{"formula": "Sr2PaO4", "sg": "Pbam", "xc": "r2SCAN+rVV10", "magnetic moment [μ_B/atom]": 0.00}
{"formula": "monoclinic Ag1 Ba2 O8 P2", "sg": "C2/m", "xc": "r2SCAN+rVV10", "D_calc [g cm⁻³]": 4.45, "ΔE vs. competing phases [meV/atom]": 10, "E_coh [eV atom⁻¹]": 5.51}
{"formula": "monoclinic Al1 Ga1 S3", "sg": "Cc", "case": "start: r²SCAN", "xc": "GW (G0W0@r2SCAN)", "calculated electronic band gap [eV]": 3.94}
{"formula": "cubic Pd3 Se4(111)", "sg": "Fd-3m", "xc": "r2SCAN+rVV10", "E_surf [J/m^2]": 0.66}